Calculated properties

Compound	Case	Method	Remark	non-dissociative adsorption energy (negative if bound) [eV]
clean W(110)	tetrakis(dimethylamido)hafnium adsorbed on a full inhibitor layer of hexanethiol (bound by HexSH → C6H13S* + ½ H2; 6.1 per nm²), less one molecule per cell,, 1.48 nm² surface unit cell	rev-vdW-DF2//r2SCAN+rVV10	not checked against measurements; the reference layer relaxed to a lower form	-0.68
bare Mo(110)	tetrakis(dimethylamido)molybdenum adsorbed on a full inhibitor layer of acetic acid (bound by AcOH → C2H3O* + O* + ½ H2; 3.9 per nm²), 1.54 nm² cell	optB88-vdW//r2SCAN+rVV10	not checked against measurements; the adsorbed precursor is ionized, so this holds only at about one per cell	-1.38
OH-terminated amorphous SiO2 (4.1 OH nm⁻²)	tricarbonyl(trimethylenemethane)ruthenium adsorbed on a full inhibitor layer of acetic acid (bound by AcOH + OH* → C2H3O2* + H2O; 3.4 per nm²), less one molecule per cell,, 1.45 nm² surface unit cell	ωB97M-V//r2SCAN+rVV10	not checked against measurements; one patch of a glass that a learned potential made; the slab has a lower form	-0.69
OH-terminated amorphous HfO2 (6.7 OH nm⁻²)	1-hexyne adsorbed, 1.19 nm² surface unit cell	HSE06-D3(BJ)//r2SCAN+rVV10	not checked against measurements; one patch of a glass that a learned potential made	-1.14
clean Ru(0001)	dicarbonyl(cyclopentadienyl)(ethyl)ruthenium adsorbed on a full inhibitor layer of aniline (bound by aniline → C6H6N* + ½ H2; 1.9 per nm²), less one molecule per cell,, 1.57 nm² surface unit cell	r2SCAN+rVV10	not checked against measurements	-3.20
amorphous Si3N4, surface groups: 4.3 NH2/nm² + 4.3 NH/nm²	tetrakis(ethylmethylamido)hafnium adsorbed on a full inhibitor layer of acetic acid (bound by AcOH + NH2* → C2H3O2* + NH3; 4.3 per nm²), less one molecule per cell,, 1.16 nm² surface unit cell	optB88-vdW//r2SCAN+rVV10	not checked against measurements; crowded by its periodic images; one patch of a glass that a learned potential made; the slab has a lower form	-1.45
a-WO3 surface (4.1 OH nm⁻²) representing the native oxide of tungsten	bis(acetylacetonato)dioxomolybdenum adsorbed, 1.46 nm² surface unit cell	optB88-vdW//r2SCAN+rVV10	not checked against measurements; one patch of a glass that a learned potential made	-1.67
clean Cu(111)	bis(ethylcyclopentadienyl)ruthenium adsorbed on a full inhibitor layer of hexafluoroacetylacetone (enol) (bound by Hhfac → C5HO2F6* + ½ H2; 2.7 per nm²), 1.48 nm² surface unit cell	r2SCAN+rVV10	not checked against measurements; the inhibitors move aside, over an unknown barrier	-0.70
OH-terminated amorphous Al2O3 (7.2 OH nm⁻²)	tricarbonyl(cycloheptatriene)molybdenum adsorbed, 1.11 nm² surface unit cell	optB88-vdW//r2SCAN+rVV10	not checked against measurements; one patch of a glass that a learned potential made; the slab has a lower form	-1.27
OH-functionalized 4H-SiC(0001) with one group on each top-layer Si atom	MoOCl4 adsorbed, 0.98 nm² surface unit cell	HSE06-D3(BJ)//r2SCAN+rVV10	not checked against measurements; an electron probably moves on adsorption; its electronic state is in doubt; on the hexagonally stacked one of this polytype's two terraces	-0.64
bare Pt(111)	tricarbonyl(trimethylenemethane)ruthenium adsorbed on a full inhibitor layer of (dimethylamino)trimethylsilane (bound by SiMe3(NMe2) → SiC5H14N* + ½ H2; 1.8 per nm²), 1.67 nm² cell	optB88-vdW//r2SCAN+rVV10	not checked against measurements; it binds more strongly between the inhibitors	-0.65
OH-terminated amorphous Ta2O5 (4.7 OH nm⁻²)	H2 adsorbed on a full inhibitor layer of acetylacetone (enol) (bound by Hacac + OH* → C5H7O2* + H2O; 3.1 per nm²), 1.27 nm² surface unit cell	rev-vdW-DF2//r2SCAN+rVV10	r2SCAN+rVV10 missed its lab check on layers' densities and losses; one patch of a glass that a learned potential made; the slab has a lower form	-0.10
OH-terminated amorphous InGaZnO4 (6.9 OH nm⁻²)	HfCl4 adsorbed on a full inhibitor layer of butanethiol (bound by BuSH + OH* → C4H9S* + H2O; 5.2 per nm²), 1.16 nm² surface unit cell	r2SCAN+rVV10	not checked against measurements; one patch of a glass that a learned potential made; the slab has a lower form	-0.52
OH-terminated amorphous TiO2 (4.1 OH nm⁻²)	bis(ethylcyclopentadienyl)ruthenium adsorbed on a full inhibitor layer of butanethiol (bound by BuSH + OH* → C4H9S* + H2O; 2.7 per nm²), less one molecule per cell,, 1.46 nm² surface unit cell	r2SCAN+rVV10	not checked against measurements; one patch of a glass that a learned potential made	-0.84
bare cubic TaN(100), distorted	bis(2,4-dimethylpentadienyl)ruthenium adsorbed, 1.54 nm² surface unit cell	RPBE//r2SCAN+rVV10	not checked against measurements; includes a rearrangement of the surface; its electronic state is in doubt; the adsorbed molecule has a nearly broken bond; the ideal slab's distortion is peculiar to this cell	-1.21
clean Co(0001)	tricarbonyl(trimethylenemethane)ruthenium adsorbed on a full inhibitor layer of aniline (bound by aniline → C6H6N* + ½ H2; 2.0 per nm²), 1.47 nm² surface unit cell	rev-vdW-DF2//r2SCAN+rVV10	not checked against measurements; it binds more strongly between the inhibitors; the inhibitors move aside, over an unknown barrier	-0.38